Relaxed structures from a DFT study of H on As's site in Ga7AlAs8 (F-43m)

They can include metastable forms and reference structures, such as a clean host or a free molecule. Learned potentials proposed many of the starting structures, and made any amorphous part.

A periodic cell (Al8As63Ga56H, charge +1, atomic moments summing to 0.5 μB), relaxed in r2SCAN:
128
Lattice="-11.3396 0 11.3396 0 11.3396 11.3396 -11.3396 11.3396 0" pbc="T T T"
Ga -2.841 2.835 0.008
As -1.416 1.42 1.421
As -4.258 4.252 1.427
As -7.094 7.085 1.427
As -9.922 9.924 1.422
Ga -5.678 2.837 2.842
Ga -8.508 5.665 2.843
Ga -8.507 11.342 2.841
Ga -11.338 14.174 2.84
As -1.415 4.269 4.242
As -12.755 9.93 4.239
As -7.078 9.928 4.248
As -4.256 1.417 4.262
As -7.09 4.255 4.263
As -9.927 7.091 4.263
As -4.258 7.087 4.259
As -9.922 12.759 4.263
Ga -14.159 8.522 5.648
Al -11.349 11.333 5.648
Ga -2.845 2.864 5.651
Al -5.672 5.672 5.672
Ga -8.484 8.498 5.66
As -7.095 1.416 7.095
As -9.926 4.25 7.1
As -4.257 4.256 7.094
As -12.792 7.085 7.105
As -7.084 7.089 7.095
As -1.418 7.088 7.088
As -15.612 9.888 7.094
As -4.247 9.921 7.089
As -9.894 9.973 7.085
As -12.72 12.782 7.08
As -7.068 12.766 7.079
As -9.918 15.599 7.083
Ga -11.112 8.314 8.328
Ga -14.396 11.572 8.303
Ga -5.693 2.855 8.502
Ga -8.493 5.662 8.502
Ga -2.833 5.674 8.506
Ga -5.662 8.509 8.51
Ga -2.834 11.343 8.508
Ga -8.463 11.373 8.527
Ga -11.315 14.204 8.531
Ga -8.504 17.013 8.51
Ga -11.338 19.843 8.508
As -9.925 1.416 9.928
As -12.759 4.248 9.931
As -7.093 4.257 9.946
As -15.618 7.07 9.943
As -4.247 7.089 9.926
As -18.439 9.923 9.928
As -7.072 9.928 9.93
As -1.417 9.922 9.924
As -9.905 12.772 9.918
As -4.251 12.759 9.928
As -12.753 15.605 9.927
As -7.091 15.591 9.924
As -9.923 18.426 9.927
As -9.903 7.072 9.987
As -15.617 12.777 9.977
H -13.283 9.402 10.317
Ga -11.362 11.285 11.234
Ga -14.173 8.517 11.286
Al -5.662 11.346 11.347
Ga -16.995 17.014 11.348
Al -11.334 17.015 11.346
Ga -14.17 19.848 11.346
Ga -8.51 19.839 11.346
Ga -11.343 22.677 11.343
Al -11.372 5.658 11.369
Ga -8.475 8.531 11.371
Al -17.028 11.308 11.364
Ga -19.854 14.168 11.353
Ga -14.137 14.187 11.362
Ga -8.497 14.181 11.354
Ga -5.687 16.996 11.354
As -12.776 7.109 12.741
As -15.582 9.906 12.744
As -9.946 9.922 12.74
As -12.742 12.717 12.727
As -9.925 4.256 12.765
As -7.075 7.083 12.77
As -4.251 9.925 12.761
As -18.426 12.755 12.762
As -7.084 12.755 12.761
As -15.584 15.589 12.764
As -9.925 15.594 12.761
As -12.754 18.426 12.76
Ga -14.182 5.688 14.166
Ga -17.001 8.5 14.169
Ga -11.346 8.499 14.169
Ga -14.174 11.33 14.161
Ga -8.521 11.345 14.163
Ga -2.841 11.347 14.169
Ga -17.007 14.172 14.18
Ga -11.335 14.155 14.16
Ga -19.841 17.006 14.182
Ga -14.168 17.014 14.181
Ga -16.998 19.847 14.183
Ga -11.337 19.842 14.17
As -9.924 7.087 15.588
As -12.757 9.923 15.587
As -7.101 9.918 15.584
As -15.582 12.754 15.585
As -9.927 12.752 15.597
As -18.419 15.594 15.596
As -12.754 15.585 15.59
As -15.586 18.428 15.605
Ga -11.339 5.676 17.011
Ga -14.171 8.506 17.005
Ga -8.513 8.502 17.013
Ga -16.995 11.34 17.007
Al -11.345 11.334 17.008
Ga -5.696 11.345 16.996
Ga -19.837 14.179 17.011
Ga -14.172 14.17 17.012
Ga -8.51 14.175 17.007
Al -17.007 17.01 17.015
Ga -11.333 16.998 17.009
As -9.928 9.922 18.426
As -12.755 12.753 18.427
As -15.589 15.592 18.424
As -18.43 18.423 18.422
Ga -8.517 11.333 19.848
Ga -17.001 14.181 19.851
Ga -11.348 14.167 19.852
Ga -14.203 16.99 19.881
Ga -17.041 19.817 19.879

A periodic cell (Al8As63Ga56H, charge +2), relaxed in r2SCAN:
128
Lattice="-11.3396 0 11.3396 0 11.3396 11.3396 -11.3396 11.3396 0" pbc="T T T"
As -1.417 1.415 1.417
As -4.255 4.243 1.418
As -7.099 7.084 1.42
As -9.926 9.922 1.415
Ga -8.512 11.338 2.828
Ga -11.338 14.168 2.83
Ga -2.856 5.641 2.863
Ga -5.694 8.482 2.86
As -4.255 1.417 4.245
As -9.923 7.086 4.245
As -12.757 9.926 4.229
As -7.088 4.253 4.259
As -1.402 4.251 4.259
As -4.25 7.088 4.261
As -7.086 9.936 4.256
As -9.916 12.76 4.254
Al -11.354 11.334 5.628
Ga -2.857 2.858 5.65
Al -5.677 5.671 5.667
Ga -8.485 8.485 5.651
Ga -2.831 8.507 5.677
As -7.096 1.416 7.087
As -9.927 4.246 7.088
As -4.255 4.263 7.086
As -12.795 7.07 7.071
As -7.082 7.089 7.092
As -1.419 7.09 7.092
As -15.625 9.888 7.058
As -4.25 9.919 7.09
As -9.896 9.971 7.068
As -12.712 12.792 7.072
As -7.081 12.76 7.085
As -9.919 15.596 7.084
Ga -14.444 11.621 8.236
Ga -11.068 8.253 8.257
Ga -5.692 2.858 8.483
Ga -8.482 5.645 8.486
Ga -2.832 5.674 8.507
Ga -5.664 8.509 8.509
Ga -2.832 11.337 8.507
Ga -8.472 11.361 8.536
Ga -11.315 14.206 8.541
Ga -5.663 14.172 8.509
Ga -8.509 17.015 8.51
As -9.923 1.415 9.922
As -12.754 4.228 9.929
As -7.082 4.254 9.938
As -15.614 7.068 9.885
As -4.245 7.093 9.919
As -18.453 9.925 9.925
As -7.071 9.926 9.93
As -1.416 9.923 9.923
As -9.932 12.743 9.931
As -4.25 12.754 9.918
As -12.751 15.608 9.93
As -7.101 15.578 9.917
As -9.925 18.429 9.919
As -9.887 7.067 9.971
As -15.609 12.791 9.967
H -12.307 10.369 10.321
Ga -8.51 2.828 11.341
Al -11.351 5.632 11.331
Ga -5.656 5.683 11.338
Ga -2.832 8.511 11.34
Al -17.053 11.332 11.326
Ga -11.392 11.287 11.266
Ga -0.003 11.339 11.337
Al -5.665 11.352 11.342
Ga -2.843 14.159 11.342
Al -11.336 17.024 11.344
Ga -8.52 19.837 11.342
Ga -8.479 8.539 11.365
Ga -14.138 14.201 11.363
Ga -8.516 14.166 11.354
Ga -5.703 16.979 11.359
Ga -14.431 8.243 11.615
As -9.95 9.937 12.729
As -4.258 9.925 12.748
As -12.745 12.728 12.732
As -9.92 4.252 12.76
As -12.713 7.063 12.795
As -7.082 7.085 12.76
As -15.616 9.966 12.784
As -18.427 12.759 12.763
As -7.091 12.753 12.756
As -15.593 15.596 12.758
As -9.933 15.593 12.751
As -12.76 18.428 12.755
Ga -11.318 8.54 14.199
Ga -5.665 8.515 14.17
Ga -8.525 11.346 14.157
Ga -2.844 11.34 14.159
Ga -14.141 11.355 14.2
Ga -17.006 14.179 14.177
Ga -11.331 14.157 14.157
Ga -5.687 14.173 14.175
Ga -19.839 17.008 14.177
Ga -14.169 17.014 14.171
Ga -8.51 16.991 14.174
Ga -11.339 19.839 14.162
As -9.918 7.084 15.592
As -12.751 9.924 15.608
As -7.107 9.919 15.573
As -15.591 12.759 15.592
As -9.926 12.754 15.59
As -18.422 15.593 15.595
As -12.762 15.576 15.576
As -15.594 18.426 15.587
Ga -11.339 5.683 17.02
Ga -8.51 8.514 17.012
Ga -16.997 11.342 17.019
Al -11.339 11.351 17.014
Ga -5.709 11.358 16.972
Ga -19.839 14.179 17.01
Ga -14.17 14.171 17.013
Ga -8.51 14.173 16.997
Al -17.01 17.016 17.006
Ga -11.326 16.981 16.979
Ga -14.165 19.857 16.961
As -9.932 9.924 18.42
As -12.761 12.754 18.428
As -15.601 15.591 18.417
As -18.432 18.423 18.421
Ga -11.339 8.51 19.846
Ga -8.523 11.339 19.836
Ga -11.34 14.159 19.839
Ga -14.166 16.954 19.855
Ga -17.063 19.856 19.855

A periodic cell (Al4As31Ga28H, charge +2), relaxed in r2SCAN with forces of up to 0.26 eV/Å left:
64
Lattice="0 11.3396 0 -11.3396 0 0 0 0 11.3396" pbc="T T T"
Ga -8.513 2.829 0.016
Ga -5.73 5.61 0.019
Al -0.05 5.614 0.005
Ga -11.122 0.229 0.231
Ga -3.16 8.188 0.288
As -7.105 1.388 1.409
As -1.481 1.407 1.449
As -9.949 4.233 1.418
As -4.288 4.212 1.417
As -7.129 7.055 1.417
As -9.942 9.86 1.44
As -1.428 7.027 1.464
As -4.307 9.924 1.463
Ga -5.706 2.806 2.838
Ga -8.531 5.637 2.841
Ga -8.51 0 2.852
Ga -0.004 2.83 2.858
Ga -2.894 5.602 2.874
Ga -5.732 8.45 2.866
Ga -0.05 8.491 2.879
Ga -2.844 11.292 2.886
As -4.284 1.388 4.25
As -9.943 1.395 4.261
As -7.112 4.227 4.253
As -1.456 4.209 4.278
As -4.302 7.042 4.265
As -9.952 7.061 4.253
As -7.109 9.903 4.272
As -1.446 9.888 4.29
Al -0.039 0.003 5.665
Ga -8.522 2.818 5.668
Ga -2.877 2.786 5.687
Al -5.71 5.628 5.686
Ga -0.011 5.632 5.662
Ga -8.518 8.462 5.663
Ga -2.902 8.479 5.659
Ga -5.675 11.322 5.687
As -7.103 1.397 7.083
As -1.449 1.381 7.096
As -9.945 4.229 7.091
As -4.279 4.22 7.092
As -1.491 7.04 7.072
As -7.111 7.064 7.095
As -4.255 9.9 7.11
As -9.92 9.951 7.062
Ga -11.16 8.29 8.267
Ga -5.654 2.768 8.503
Ga -0.052 2.827 8.478
Ga -8.518 5.64 8.496
Ga -2.85 5.598 8.519
Ga -5.704 8.501 8.489
Ga -2.755 11.234 8.534
Ga -8.488 11.316 8.509
H -1.764 10.284 9.343
As -4.23 1.323 9.918
As -9.926 1.425 9.877
As -7.099 4.203 9.91
As -1.448 4.207 9.937
As -4.314 7.022 9.889
As -7.103 9.897 9.924
As -9.959 7.056 9.966
Ga -2.89 2.8 11.324
Ga -8.506 8.489 11.329
Al -5.698 11.316 11.33

A periodic cell (Al8As63Ga56H, charge +2), relaxed in r2SCAN:
128
Lattice="-11.3396 0 11.3396 0 11.3396 11.3396 -11.3396 11.3396 0" pbc="T T T"
As -1.416 1.413 1.415
As -4.256 4.243 1.418
As -7.1 7.086 1.419
As -9.927 9.918 1.411
Ga -8.502 5.658 2.844
Ga -5.673 2.834 2.85
Ga -2.855 5.633 2.872
Ga -5.695 8.481 2.862
As -9.926 7.089 4.244
As -12.756 9.926 4.243
As -9.915 12.761 4.238
As -4.25 1.413 4.251
As -1.409 4.237 4.267
As -7.085 4.253 4.264
As -4.252 7.086 4.262
As -7.092 9.936 4.252
Al -11.367 11.373 5.635
Ga -8.492 2.834 5.677
Al -5.67 5.665 5.677
Ga -0.007 5.675 5.674
Ga -8.487 8.484 5.652
Ga -2.839 8.496 5.687
Ga -16.997 11.348 5.683
Ga -5.663 11.338 5.676
Ga -14.187 14.167 5.68
As -7.086 1.41 7.095
As -9.925 4.247 7.092
As -4.255 4.252 7.089
As -12.813 7.066 7.053
As -7.085 7.087 7.092
As -1.416 7.086 7.093
As -15.575 9.933 7.1
As -4.253 9.922 7.09
As -9.908 9.975 7.053
As -12.768 12.745 7.09
As -7.089 12.761 7.081
As -9.921 15.593 7.081
Ga -11.102 8.263 8.233
Ga -8.474 5.638 8.492
Ga -2.84 5.67 8.501
Ga -5.658 8.499 8.504
Ga -14.096 11.271 8.534
Ga -8.456 11.323 8.517
Ga -2.833 11.338 8.508
Ga -16.982 14.148 8.5
Ga -11.381 14.203 8.476
Ga -5.663 14.169 8.504
Ga -8.517 17.02 8.502
H -13.136 10.328 9.408
As -9.921 1.414 9.923
As -12.752 4.23 9.93
As -7.066 4.232 9.929
As -15.629 7.062 9.87
As -4.248 7.087 9.922
As -18.434 9.924 9.926
As -7.056 9.924 9.932
As -1.417 9.923 9.921
As -15.55 12.715 9.905
As -9.903 12.791 9.87
As -4.251 12.757 9.919
As -12.757 15.605 9.924
As -7.093 15.592 9.908
As -9.925 18.429 9.92
As -9.906 7.078 9.953
Ga -8.506 2.831 11.338
Al -11.351 5.639 11.33
Ga -5.665 5.673 11.332
Ga -8.46 8.517 11.33
Ga -2.834 8.51 11.337
Ga -0.002 11.339 11.334
Al -17.026 11.361 11.305
Al -5.656 11.354 11.348
Ga -14.195 14.194 11.3
Ga -2.839 14.159 11.344
Al -11.343 17.023 11.335
Ga -8.514 19.845 11.334
Ga -8.486 14.198 11.362
Ga -5.698 16.985 11.36
Ga -14.457 8.236 11.6
Ga -11.068 11.623 11.608
As -9.923 4.255 12.751
As -12.727 7.068 12.786
As -7.085 7.083 12.758
As -9.897 9.888 12.788
As -4.253 9.926 12.75
As -15.624 9.964 12.779
As -18.424 12.755 12.753
As -12.802 12.787 12.78
As -7.085 12.758 12.761
As -15.592 15.59 12.751
As -9.931 15.602 12.752
As -12.757 18.43 12.751
Ga -11.341 2.834 14.166
Ga -11.351 8.515 14.228
Ga -5.665 8.514 14.167
Ga -19.852 11.34 14.157
Ga -14.161 11.321 14.226
Ga -2.838 11.34 14.167
Ga -8.469 11.355 14.215
Ga -17.013 14.177 14.166
Ga -11.316 14.197 14.2
Ga -19.843 17.002 14.171
Ga -14.173 17.018 14.158
Ga -11.347 19.848 14.165
As -9.914 7.08 15.595
As -12.751 9.922 15.629
As -7.069 9.915 15.61
As -15.597 12.761 15.592
As -9.918 12.758 15.6
As -18.422 15.592 15.591
As -12.77 15.595 15.59
As -15.594 18.424 15.578
Ga -8.507 8.512 17.016
Al -11.331 11.352 17.027
Ga -19.847 14.178 16.998
Ga -14.172 14.169 17.017
Al -17.012 17.02 16.999
Ga -11.321 16.99 16.99
Ga -14.204 19.876 16.974
As -9.926 9.924 18.426
As -12.76 12.755 18.43
As -15.606 15.592 18.413
As -18.43 18.422 18.423
Ga -11.339 8.509 19.846
Ga -8.51 11.337 19.843
Ga -11.337 14.16 19.844
Ga -17.039 19.881 19.818
Ga -14.165 16.953 19.854

A periodic cell (Al8As63Ga56H), relaxed in r2SCAN:
128
Lattice="-11.3396 0 11.3396 0 11.3396 11.3396 -11.3396 11.3396 0" pbc="T T T"
As -1.417 1.408 1.426
As -4.279 4.207 1.44
As -7.102 7.064 1.423
As -9.916 9.92 1.42
Ga -11.344 8.512 2.837
Ga -14.178 11.335 2.844
Ga -11.335 14.171 2.839
Ga -2.858 5.607 2.877
As -9.934 7.071 4.25
As -7.08 9.907 4.237
As -4.249 1.397 4.283
As -7.093 4.233 4.262
As -1.409 4.229 4.28
As -4.263 7.064 4.264
As -12.751 9.93 4.264
As -9.903 12.76 4.252
Al -5.679 5.654 5.678
Ga -8.496 8.479 5.655
Ga -14.197 8.583 5.723
Al -11.354 11.376 5.659
Ga -14.173 14.159 5.699
Ga -16.926 11.303 5.767
As -9.887 15.675 7.047
As -7.069 1.398 7.105
As -9.922 4.213 7.081
As -4.253 4.252 7.095
As -12.813 7.038 7.066
As -7.094 7.073 7.096
As -1.421 7.099 7.08
As -4.262 9.92 7.075
As -9.921 9.953 7.078
As -12.711 12.794 7.105
As -7.091 12.762 7.064
As -15.386 10.02 7.308
Ga -11.118 8.232 8.277
Ga -11.289 14.259 8.447
Ga -8.488 5.619 8.498
Ga -16.936 8.539 8.515
Ga -5.678 8.511 8.504
Ga -19.834 11.318 8.513
Ga -2.843 11.333 8.501
Ga -8.492 11.366 8.517
Ga -16.975 14.149 8.515
Ga -5.676 14.17 8.497
Ga -14.169 17.013 8.505
Ga -13.71 11.432 8.928
As -9.915 1.403 9.925
As -12.762 4.218 9.929
As -7.069 4.234 9.94
As -15.64 7.017 9.947
As -4.255 7.098 9.917
As -18.401 9.919 9.933
As -7.095 9.928 9.922
As -1.418 9.922 9.919
As -4.263 12.748 9.917
As -9.948 12.788 9.869
As -12.752 15.603 9.921
As -7.116 15.57 9.909
As -9.918 18.438 9.921
As -9.906 7.041 9.972
As -15.553 12.766 9.962
H -13.145 9.062 10.364
Ga -11.771 11.425 10.869
Ga -5.699 5.719 11.342
Ga -14.16 8.357 11.343
Ga -19.833 8.505 11.338
Ga -2.843 8.517 11.344
Al -16.979 11.334 11.345
Al -5.682 11.345 11.339
Ga -19.838 14.157 11.35
Ga -8.537 14.156 11.335
Al -11.346 17.025 11.329
Ga -11.34 22.674 11.343
Al -11.375 5.63 11.367
Ga -8.566 8.583 11.36
Ga -14.219 14.245 11.376
Ga -2.851 14.152 11.351
Ga -5.709 16.951 11.358
As -10.152 10.024 12.544
As -15.561 9.869 12.714
As -7.122 12.737 12.75
As -12.804 12.763 12.711
As -9.943 15.591 12.742
As -9.914 4.243 12.758
As -12.78 7.002 12.816
As -7.126 7.138 12.752
As -4.264 9.933 12.757
As -18.405 12.748 12.759
As -15.623 15.663 12.782
As -12.758 18.44 12.757
Ga -11.354 8.538 14.097
Ga -14.186 11.321 14.142
Ga -8.607 11.306 14.087
Ga -11.351 14.147 14.136
Ga -8.514 5.692 14.17
Ga -16.993 8.476 14.155
Ga -5.689 8.533 14.19
Ga -19.835 11.342 14.17
Ga -5.695 14.125 14.196
Ga -17.014 14.195 14.174
Ga -8.516 16.981 14.177
Ga -14.183 17.058 14.198
As -9.931 7.14 15.552
As -12.764 9.919 15.57
As -7.095 9.966 15.594
As -15.599 12.747 15.565
As -9.943 12.739 15.57
As -18.419 15.623 15.587
As -12.778 15.573 15.568
As -15.59 18.479 15.625
Ga -11.338 5.717 16.974
Ga -14.178 8.505 16.993
Ga -8.492 8.523 16.994
Ga -17.011 11.34 16.995
Al -11.353 11.33 16.995
Ga -8.495 14.129 16.997
Ga -19.837 14.207 16.996
Ga -14.188 14.157 17
Al -17.009 17.042 17.013
Ga -11.337 16.959 16.987
As -9.923 9.93 18.415
As -12.767 12.743 18.417
As -15.607 15.584 18.406
As -18.389 18.481 18.432
Ga -11.333 8.512 19.834
Ga -11.347 14.144 19.845
Ga -19.812 17.058 19.836
Ga -14.209 16.959 19.878

A periodic cell (Al4As31Ga28H), relaxed in r2SCAN with forces of up to 0.22 eV/Å left:
64
Lattice="0 11.3396 0 -11.3396 0 0 0 0 11.3396" pbc="T T T"
Ga -5.69 5.649 0.006
Ga -2.895 8.443 0.061
As -1.407 1.357 1.332
As -9.976 9.927 1.341
As -7.07 1.417 1.389
As -4.253 4.245 1.417
As -9.924 4.269 1.389
As -7.094 7.086 1.418
As -1.447 7.054 1.449
As -4.285 9.894 1.446
Ga -8.513 0.015 2.786
Ga -11.326 2.825 2.784
Ga -5.668 2.833 2.829
Ga -8.508 5.672 2.83
Ga -0.018 8.507 2.807
Ga -2.831 11.323 2.803
Ga -2.844 5.654 2.857
Ga -5.685 8.496 2.856
As -9.911 1.43 4.219
As -4.23 1.418 4.236
As -7.081 4.259 4.244
As -9.923 7.109 4.238
As -1.415 9.927 4.242
As -1.403 4.251 4.254
As -4.262 7.078 4.268
As -7.09 9.935 4.253
Al -11.318 0.019 5.628
Ga -5.625 0.012 5.676
Ga -8.496 2.846 5.655
Ga -2.833 2.847 5.659
Ga -11.331 5.722 5.684
Al -5.674 5.667 5.68
Ga -8.495 8.508 5.66
Ga -2.833 8.504 5.664
As -1.363 1.452 7.049
As -9.89 9.974 7.05
As -7.052 1.434 7.07
As -9.909 4.288 7.072
As -4.23 4.267 7.086
As -7.076 7.109 7.087
As -1.408 7.176 7.149
As -4.179 9.926 7.137
Ga -8.464 0.018 8.478
Ga -5.619 2.824 8.495
Ga -11.323 2.878 8.485
Ga -8.523 5.725 8.497
Ga -2.832 5.701 8.516
Ga -5.646 8.507 8.519
Ga -2.608 11.303 8.531
Ga -0.054 8.774 8.566
As -4.178 1.353 9.918
As -9.889 1.45 9.868
As -7.092 4.251 9.907
As -1.419 4.263 9.918
As -4.285 7.056 9.95
As -9.992 7.167 9.918
As -7.081 9.923 9.918
H -1.983 9.344 10.494
Ga -0.03 11.292 11.099
Ga -8.494 2.846 11.337
Ga -2.834 2.833 11.332
Al -0.024 5.696 11.337
Ga -8.507 8.502 11.332
Al -5.646 11.314 11.336

A periodic cell (Al8As63Ga56H), relaxed in r2SCAN:
128
Lattice="-11.3396 0 11.3396 0 11.3396 11.3396 -11.3396 11.3396 0" pbc="T T T"
Ga -11.338 11.343 0.005
As -1.416 1.414 1.429
As -4.274 4.216 1.439
As -7.094 7.078 1.419
As -9.916 9.927 1.422
Ga -11.345 8.52 2.841
Ga -14.179 11.342 2.846
Ga -11.331 14.171 2.844
Ga -2.853 5.611 2.883
As -7.069 9.915 4.228
As -4.248 1.407 4.284
As -7.089 4.246 4.261
As -1.407 4.227 4.285
As -9.932 7.081 4.25
As -4.257 7.078 4.261
As -12.754 9.936 4.268
As -9.905 12.759 4.26
Al -5.679 5.671 5.675
Ga -8.492 8.489 5.652
Ga -14.199 8.589 5.728
Al -11.356 11.376 5.668
Ga -14.175 14.165 5.707
Ga -16.927 11.314 5.77
As -7.07 1.415 7.105
As -9.922 4.228 7.082
As -4.255 4.268 7.091
As -12.808 7.051 7.071
As -7.097 7.085 7.098
As -1.419 7.107 7.084
As -4.262 9.929 7.075
As -9.924 9.953 7.085
As -12.712 12.797 7.112
As -7.092 12.763 7.067
As -9.886 15.679 7.051
As -15.388 10.032 7.308
Ga -11.144 8.258 8.307
Ga -8.489 5.629 8.5
Ga -2.831 5.683 8.507
Ga -16.937 8.547 8.51
Ga -5.677 8.518 8.504
Ga -19.831 11.331 8.512
Ga -2.843 11.342 8.5
Ga -8.496 11.369 8.518
Ga -16.974 14.163 8.512
Ga -5.676 14.173 8.498
Ga -11.292 14.268 8.453
Ga -13.705 11.442 8.94
As -9.915 1.412 9.925
As -12.758 4.225 9.93
As -7.067 4.242 9.94
As -15.641 7.017 9.937
As -4.257 7.106 9.921
As -18.398 9.931 9.932
As -7.095 9.932 9.923
As -1.419 9.932 9.921
As -9.947 12.798 9.871
As -4.263 12.754 9.919
As -12.75 15.618 9.924
As -7.114 15.575 9.91
As -9.917 18.449 9.923
As -9.905 7.05 9.971
As -15.545 12.781 9.958
H -13.076 8.966 10.31
Ga -11.756 11.429 10.887
Ga -5.699 5.725 11.344
Ga -14.124 8.34 11.311
Ga -19.829 8.519 11.336
Ga -2.845 8.527 11.345
Al -16.966 11.342 11.34
Al -5.683 11.351 11.34
Ga -19.833 14.161 11.35
Ga -8.536 14.166 11.339
Ga -2.846 14.159 11.35
Al -11.345 17.039 11.334
Al -11.366 5.632 11.369
Ga -8.564 8.586 11.361
Ga -14.214 14.261 11.379
Ga -5.706 16.958 11.356
As -10.149 10.03 12.549
As -15.523 9.876 12.683
As -12.797 12.779 12.712
As -9.938 15.607 12.744
As -9.91 4.242 12.761
As -12.771 6.998 12.822
As -7.127 7.141 12.754
As -4.267 9.938 12.762
As -7.12 12.745 12.75
As -18.399 12.751 12.757
As -15.624 15.673 12.785
As -12.761 18.451 12.76
Ga -16.97 8.491 14.136
Ga -11.35 8.54 14.104
Ga -14.176 11.332 14.136
Ga -8.606 11.316 14.092
Ga -11.347 14.164 14.138
Ga -8.512 5.691 14.173
Ga -5.692 8.537 14.192
Ga -19.834 11.348 14.171
Ga -5.693 14.136 14.196
Ga -17.014 14.201 14.175
Ga -8.508 16.996 14.176
Ga -14.184 17.067 14.201
As -9.927 7.14 15.557
As -12.758 9.93 15.572
As -7.093 9.973 15.596
As -15.594 12.753 15.563
As -9.94 12.757 15.572
As -18.418 15.626 15.592
As -12.775 15.586 15.568
As -15.59 18.488 15.627
Ga -11.339 5.72 16.98
Ga -14.174 8.516 16.994
Ga -8.491 8.529 16.997
Ga -17.01 11.349 16.992
Al -11.348 11.344 16.995
Ga -8.494 14.146 16.998
Ga -19.838 14.208 17
Ga -14.184 14.166 16.996
Al -17.006 17.046 17.014
Ga -11.336 16.974 16.99
As -9.921 9.939 18.416
As -12.765 12.752 18.417
As -15.606 15.585 18.406
As -18.39 18.484 18.431
Ga -11.331 8.523 19.837
Ga -11.345 14.155 19.845
Ga -19.814 17.064 19.84
Ga -14.206 16.963 19.873

A periodic cell (Al4As31Ga28H), relaxed in r2SCAN with forces of up to 0.36 eV/Å left:
64
Lattice="0 11.3396 0 -11.3396 0 0 0 0 11.3396" pbc="T T T"
Ga -8.493 2.86 0.012
Ga -5.701 5.662 0.012
Al -0.015 5.715 0.004
Ga -2.869 8.426 0.061
As -7.073 1.42 1.399
As -1.437 1.401 1.391
As -4.265 4.246 1.418
As -9.93 4.276 1.403
As -7.11 7.095 1.42
As -9.95 9.909 1.414
As -4.263 9.907 1.43
As -1.444 7.048 1.474
Ga -8.501 0.034 2.827
Ga -5.677 2.839 2.837
Ga -11.331 2.861 2.83
Ga -8.517 5.68 2.841
Ga -5.68 8.505 2.841
Ga -0.045 8.505 2.849
Ga -2.844 11.323 2.835
Ga -2.862 5.658 2.864
As -9.915 1.446 4.239
As -4.252 1.423 4.251
As -7.091 4.266 4.252
As -1.425 4.277 4.282
As -9.934 7.107 4.26
As -4.283 7.077 4.269
As -7.095 9.927 4.26
As -1.427 9.94 4.271
Al -11.31 0.027 5.649
Ga -5.658 0.017 5.681
Ga -8.505 2.867 5.672
Ga -2.848 2.852 5.668
Al -5.693 5.673 5.693
Ga -0.012 5.744 5.724
Ga -8.518 8.518 5.683
Ga -2.857 8.498 5.667
As -1.371 1.465 7.049
As -7.072 1.443 7.084
As -9.921 4.302 7.095
As -4.247 4.271 7.094
As -7.094 7.114 7.101
As -4.222 9.921 7.122
As -9.938 9.951 7.083
As -1.428 7.208 7.171
Ga -8.491 0.006 8.465
Ga -5.631 2.828 8.507
Ga -0.008 2.894 8.495
Ga -2.845 5.713 8.511
Ga -8.572 5.773 8.524
Ga -5.671 8.514 8.534
Ga -2.61 11.258 8.471
Ga -0.285 8.973 8.671
As -4.157 1.331 9.903
As -9.891 1.467 9.869
As -7.111 4.274 9.914
As -1.427 4.284 9.929
As -10.07 7.248 9.911
As -7.096 9.943 9.927
As -4.294 7.067 9.953
H -1.908 9.194 10.475
Ga -11.233 0.092 11.327
Ga -2.843 2.842 11.32
Ga -8.523 8.506 11.325
Al -5.645 11.327 11.335
